Within ωB97X-D3(BJ), the gas-phase abstraction SiH3N(CH3)2 + F → SiH2N(CH3)2 + HF is found to have a d(F–H) of the new bond in the second product of 0.93 Å, a Mayer bond order (MBO) of the newly formed F–H bond in the second product of 0.97 and a Hirshfeld atomic charge of F in the second reaction product of -0.22 e. Within spin-polarized r²SCAN+rVV10 on geometries relaxed without spin, a zero-bias (short-circuit) wurtzite GaN(0001) capacitor with two MoO2-terminated SrMoO3(001) contacts (8 cation planes thick, cubic perovskite SrMoO3 strained to fit the film, abrupt single-domain model) (remark: the same calculation in HSE06 missed its lab check; a band edge is near the Fermi level in r2SCAN+rVV10, so carriers may spill into the film; in GaN, electron barriers came out too high and hole barriers too low) is found to have an n-type SBH (polarization away from the interface) of 1.55 eV, an electron barrier Φ_e at the interface with positive bound polarization charge of 0.34 eV, a hole Schottky barrier height with polarization pointing away from the interface of 0.78 eV and a hole SBH at the interface on the head side of the polarization vector of 2.00 eV. Si–Si bond cleavage in the silicon cluster model SiHF2-SiH3 by OH⁻ in the presence of N(CH3)4⁺ in aqueous solution (3 further explicit waters, etchant at 1 mol/L, its parts already together, associative path) was studied in ωB97M-V/SMD//B3LYP-D4 (remark: this method missed its lab check), where its electronic energy of the intermediate adduct with respect to the isolated reactants equals -134.1 kJ/mol, its SCF energy of TS2 relative to the separated reactants, Si-Si bond rupture with H transfer equals -69.2 kJ/mol and its electronic energy of the product complex relative to the isolated reactants equals -245.8 kJ/mol. Within DD-r²SCAN, the beryllium–vacancy complex (BeGa–VAs) in zinc-blende GaAs (net spin 1 μB at charge +1 and 0 μB at charge 0, in a metastable form at charge +1 and 0) (remark: one charge is never the lowest (negative U); one vibration describes it poorly; from an extrapolated curve; such values missed their lab check) is found to have a S_HR in charge state +1, from the geometry of charge state 0 of 71. Within r²SCAN, Zn diffusion along the Cu(111)/Ti(0001) coincidence interface (matched at 4:3 surface cells, rotated by 30°, Ti strained by -0.6% and -0.6%) (remark: this method missed its lab check; an idealized interface) is found to have a Zn–V pair migration energy along [-101] (Cu sites) of 0.78 eV and a Zn–V pair migration energy along [1-21] (Cu sites) of 0.78 eV. Within LDA, NaTaO3 in its perovskite form ((001) film at +2% biaxial strain, space group Amm2, pseudocubic axes a ≤ b) (remark: not checked against measurements; the cell is polar, so this may be a frozen ferroelectric's response; its symmetry isn't settled; the soft mode is very sensitive to the pseudopotentials) is found to have a formal-charge ionic polarization of 8.3 μC cm⁻². the gas-phase ligand exchange Sc(acac)3 + AlH3 → ScH(acac)2 + AlH2(acac) (acac: acetylacetonate) was studied in PW6B95-D3(BJ)//ωB97X-D3(BJ) (remark: not checked against measurements), where its heat of reaction ΔH at 298 K equals -12.8 kJ/mol. Within r²SCAN, a one-layer CuGaP2Se6 sheet adopting the CuInP2S6 structure (in a form that is antipolar, with alternate rows of cells reversed, on the polar form's lattice) (remark: not checked against measurements) is found to have a ΔE relative to the polar state of -47.7 meV per 10-atom cell. The arsenic–magnesium complex (AsN–MgGa) in wurtzite GaN [P6_3mc] (charge 0, spin 1/2, about C3v symmetry, nucleus: Ga with 4 N at 1.94 to 1.95 Å, 4.64 Å from the atom with the most spin, mean of 6 alike) was studied in PBEsol on HSE06 geometries (remark: the isotropic part lacks core polarization), where its isotropic hf interaction constant a of ⁶⁹Ga equals -3.24 MHz and its ⁶⁹Ga anisotropic hyperfine parameter b (A∥ = a + 2b) equals 0.93 MHz. Within HSE, P substituting for Si near the interface of SiO2 on Si3N4 (0.9 Å into the amorphous SiO2 from interface 2, at a site bonded to 1 N + 3 O) (remark: one site in one model; shallow levels aren't counted) is found to have a preferred charge state for a Fermi level at the valence band top of amorphous Si3N4 of 1 e and a stable charge state at the CBM of amorphous Si3N4 of -1 e. Within harmonic transition-state theory on r²SCAN+rVV10//rev-vdW-DF2, the surface reaction cyclo[CCHCHCHCHCH](ads) → cyclo[CCCHCHCHCH](ads) + H(ads) on Ti5Si3(0001) with mixed Si/Ti termination (remark: the same calculation in rev-vdW-DF2 missed its lab check on barriers; run without spin, with rev-vdW-DF2's change with spin added; the program warned about an electronic state) is found to have a log10 of the forward rate coefficient in s⁻¹ at 200 °C of 7.9, a log10 of the forward rate coefficient in s⁻¹ at 300 °C of 8.8, a log10 of the forward rate coefficient in s⁻¹ at 400 °C of 9.5 and a common logarithm of the rate constant of the back reaction in s⁻¹ per site, at 300 °C and unit coverages of -6.5. Within LAK on r²SCAN geometries, a Ga atom (bonded to 5 O at 1.90 to 2.04 Å) in amorphous InGaZnO_x (In/Ga/Zn molar ratio 2/1/2) (defect-free, quenched sample 7) (remark: such values missed their lab check; a learned potential made the glass) is found to have a ⁷¹Ga QCC (C_Q) of 16.7 MHz.